When Os_C in cubic carbon (C) in Fd-3m (charge +1, spin 1/2, about D2d symmetry, nucleus: C with 4 C at 1.53 to 1.54 Å, 5.05 Å from the atom with the most spin, mean of 4 alike) is calculated with r2SCAN on HSE06 geometries (remark: another electronic state than HSE06's; in a test radical the isotropic part was over 25% off the all-electron value), the isotropic HFCC for ¹³C is -0.43 MHz and the b(¹³C) (where A∥ = a + 2b) is 0.10 MHz.

We ran PBEsol on HSE06 geometries on vanadium (V, which isn't a vacancy) on Si's site next to interstitial F in 4H-SiC in P63mc (4H polytype, charge +1, spin 1/2, on the quasi-cubic site of Si, about C1 symmetry, nucleus: C with 3 Si at 1.85 to 1.87 Å and 1 V at 1.96 Å, 1.96 Å from the atom with the most spin) and found that its isotropic HFCC for ¹³C is -8.42 MHz, its b(¹³C) (where A∥ = a + 2b) is 1.69 MHz and its N↑ − N↓ in the atom's Voronoi cell is 0.003 electrons.